Compound; Symmetry; Case; Theory; Remark; Result
MnZnOS; No. 156; uniaxial strain ∥ [0001]: -0.75%; PBE; -; mean atomic volume 17 Å³/atom
SbFeNi2O6; No. 146; under biaxial strain of +2% in the (0001) plane; WC; doubtful; "density of electronic states g(E) within roughly 0.2 eV on either side of the Fermi level 0.379 states/eV per atom; electron spin polarization in an energy window around EF -99.95 %"
Ni5Al3; No. 65; under biaxial strain of -2% in the (001) plane; PBEsol; -; mean atomic volume 11 Å³/atom
WOsFeB2; Pnnm; -; PBE; -; "cell parameter a 7.431 Å; lattice constant b 9.511 Å; c-axis length 2.939 Å"